When a free-standing (100) film of 6 cation layers cut from antipolar orthorhombic (Pbca) Hf0.5Zr0.5O2 (indexed on a 10.0 × 5.2 × 5.1 Å cell, Hf and Zr in alternate planes, with 1 × (O added as a peroxide) on each face per 27 Å² cell) is calculated with r2SCAN+rVV10 (remark: not checked against measurements), the layer-averaged bond length for cation layer 1 (layer 1 outermost, both faces averaged) is 2.121 Å, the layer-averaged bond length for cation layer 2 (layer 1 outermost, both faces averaged) is 2.114 Å and the layer-averaged bond length for cation layer 3 (layer 1 outermost, both faces averaged) is 2.141 Å. We ran r2SCAN+rVV10 on a free-standing (211) film of 5 cation layers cut from antipolar orthorhombic (Pbca) ZrO2 (indexed on a 10.1 × 5.3 × 5.1 Å cell, with 4 × (O replaced by NH) on each face per 91 Å² cell) (remark: not checked against measurements) and found that its layer-averaged bond length for cation layer 1 (layer 1 outermost, both faces averaged) is 2.147 Å, its layer-averaged bond length for cation layer 2 (layer 1 outermost, both faces averaged) is 2.150 Å and its layer-averaged bond length for cation layer 3 (layer 1 outermost, both faces averaged) is 2.150 Å.